formula	system	method	remark	removal energy (at the easiest site found, with any ligands taken from the surface) [eV]
initially bare (110) surface of rutile GeO2 after exchanging 8.4 oxygen atoms per square nanometer for 2 fluorine atoms apiece	removal of one surface atom as GeF4(g), surface area of 1.07 nm² per cell	rev-vdW-DF2//r2SCAN+rVV10	not checked against measurements; an upper bound; sensitive to the slab's thickness	0.86
(11-20) face of 4H-SiC, initially bare, after uptake of 11.2 F per square nanometre	removal of one surface atom as CF4(g), surface area of 1.07 nm² per cell	r2SCAN+rVV10	not checked against measurements; a rebuilt layer, which a real surface needn't reach; an upper bound	9.86
Br/Ru(10-10) with 17.4 Br atoms nm⁻² adsorbed on the originally clean surface	removal of one surface atom as RuBr3(g), surface area of 0.92 nm² per cell	r2SCAN+rVV10	not checked against measurements; a lower structure may exist; a rebuilt layer, which a real surface needn't reach; an upper bound; its electronic state is in doubt	2.61
diamond(100)-(2×1), with one H on each dimer atom, after replacing 15.8 H per nm² by Br	removal of one surface atom as CBr4(g), surface area of 1.01 nm² per cell	RPBE//r2SCAN+rVV10	not checked against measurements; a rebuilt layer, which a real surface needn't reach; an upper bound	-1.56
initially bare Si(111), with adatoms and rest atoms (2×2), after adsorbing 1.3 Cl per nm²	removal of one surface atom as SiCl(g), 1.53 nm² cell	RPBE//r2SCAN+rVV10	not checked against measurements; an upper bound	4.79
F-covered ZrN(100) at a coverage of 4.8 F atoms/nm², starting from the clean surface	removal of one surface atom as ZrF(g), surface area of 0.84 nm² per cell	rev-vdW-DF2//r2SCAN+rVV10	not checked against measurements; an upper bound	8.38
F-covered GaAs(110) at a coverage of 22.2 F atoms/nm², starting from the clean surface	removal of one surface atom as GaF(g), surface area of 1.35 nm² per cell	rev-vdW-DF2//r2SCAN+rVV10	not checked against measurements; a rebuilt layer, which a real surface needn't reach; an upper bound	1.50
Cl/Si0.5Ge0.5(100)-p(2×2) (buckled dimers) at 6.5 Cl nm⁻², from the clean surface	removal of one surface atom as GeCl(g), surface area of 1.23 nm² per cell	rev-vdW-DF2//r2SCAN+rVV10	not checked against measurements; an upper bound; one random arrangement of the alloy	4.44
N/Ag(111) with 13.9 N atoms nm⁻² adsorbed on the originally clean surface	removal of one surface atom as Ag(g), surface area of 0.86 nm² per cell	r2SCAN+rVV10	not checked against measurements; a rebuilt layer, which a real surface needn't reach; an upper bound; the slab may be too thin	3.89
rearranged form of hydroxylated tetragonal SrTiO3(001), SrO-ended, with OH that bridge two Sr and lattice OH, after adsorbing 1.7 HCl per nm²	removal of one surface atom as H2O(g), 1.21 nm² cell	rev-vdW-DF2//r2SCAN+rVV10	not checked against measurements; a rebuilt layer, which a real surface needn't reach; an upper bound	0.89
initially clean Ge(100)-p(2×2) with buckled dimers after adsorption of 6.3 HCl molecules per nm²	removal of one surface atom as GeCl4(g), surface area of 1.28 nm² per cell	RPBE//r2SCAN+rVV10	not checked against measurements; a rebuilt layer, which a real surface needn't reach; an upper bound	2.26
Br-substituted a-Al2O3 (initially bare, 5.4 O nm⁻² replaced, 2 Br for each)	removal of one surface atom as AlBr3(g), surface area of 1.11 nm² per cell	r2SCAN+rVV10	not checked against measurements; a rebuilt layer, which a real surface needn't reach; an upper bound; one patch of a glass that a learned potential made; the slab may be too thin	1.26
F/Nb(110) with 6.5 F atoms nm⁻² adsorbed on the originally clean surface	removal of one surface atom as NbF3(g), surface area of 0.92 nm² per cell	rev-vdW-DF2//r2SCAN+rVV10	not checked against measurements; an upper bound	7.40
TiSi2(C54)(001), rearranged from the bare surface, at 5.1 adsorbed O per nm²	removal of one surface atom as Ti(g), surface area of 1.57 nm² per cell	rev-vdW-DF2//r2SCAN+rVV10	not checked against measurements; a rebuilt layer, which a real surface needn't reach; an upper bound	7.12
GaN(10-10), with one OH on each top Ga and one H on each top N, after adsorbing 1.0 HCl per nm²	removal of one surface atom as NH3(g), 0.99 nm² cell	RPBE//r2SCAN+rVV10	not checked against measurements; a rebuilt layer, which a real surface needn't reach; an upper bound	0.14
I/W(110) with 4.7 I atoms nm⁻² adsorbed on the originally clean surface	removal of one surface atom as WI4(g), surface area of 0.85 nm² per cell	RPBE//r2SCAN+rVV10	not checked against measurements; an upper bound	8.98
F-modified monoclinic ZrO2(001) carrying 7.5 bridging F per nm², after each of 0.9 O per nm² was replaced by 2 F	removal of one surface atom as ZrF4(g), surface area of 1.07 nm² per cell	HSE06//r2SCAN+rVV10	not checked against measurements; a rebuilt layer, which a real surface needn't reach; an upper bound	3.79